DFT results

With HSE06 hybrid DFT, we obtain for a strontium atom occupying an aluminum lattice site in wurtzite aluminum nitride (space group P6<sub>3</sub>mc) (charge +2, spin 3/2, about Cs symmetry, nucleus: Al with 4 N at 1.84 to 1.91 Å, 1.91 Å from the atom with the most spin, mean of 4 alike) (remark: the ground state is unsure; the isotropic part lacks core polarization) a smallest-magnitude principal value of the ²⁷Al hyperfine tensor of -8.51 MHz, a principal ²⁷Al hyperfine coupling of second-largest magnitude of -9.24 MHz and an aluminum-27 A-tensor principal value with the largest magnitude of -9.36 MHz.
Calculations on a vanadium atom occupying an aluminum lattice site in corundum (alumina) (charge 0, spin 1, about C3 symmetry, nucleus: Al with 6 O at 1.85 to 1.97 Å, 3.52 Å from the atom with the most spin, mean of 6 alike) with HSE06 hybrid DFT (remark: the isotropic part lacks core polarization) yield a smallest-magnitude principal value of the ²⁷Al hyperfine tensor of 2.45 MHz, a principal ²⁷Al hyperfine coupling of second-largest magnitude of 2.49 MHz and an aluminum-27 A-tensor principal value with the largest magnitude of 4.29 MHz.
With HSE06 hybrid DFT, we obtain for a pair made of substitutional aluminum and substitutional aluminum in C (carbon) (space group Fd-3m) (charge +1, spin 1/2, about Cs symmetry, nucleus: Al with 9 C at 1.78 to 2.13 Å and 1 Al at 2.19 Å, part of the defect, 3.56 Å from the atom with the most spin) (remark: the isotropic part lacks core polarization) a smallest-magnitude principal value of the ²⁷Al hyperfine tensor of -3.57 MHz, a principal ²⁷Al hyperfine coupling of second-largest magnitude of -7.85 MHz and an aluminum-27 A-tensor principal value with the largest magnitude of -8.57 MHz.
With HSE06 hybrid DFT, we obtain for a pair made of an aluminum atom occupying an yttrium lattice site and a nitrogen atom occupying an oxygen lattice site in cubic yttrium oxide (space group Ia-3) (charge +2, spin 1/2, on the Y site with 6 O at a mean 2.28 Å, about C1 symmetry, nucleus: Al with 3 O at 1.78 to 1.81 Å and 1 N at 1.92 Å, part of the defect, 1.92 Å from the atom with the most spin) (remark: the isotropic part lacks core polarization) a smallest-magnitude principal value of the ²⁷Al hyperfine tensor of -25.9 MHz, a principal ²⁷Al hyperfine coupling of second-largest magnitude of -26.8 MHz and an aluminum-27 A-tensor principal value with the largest magnitude of -28.2 MHz.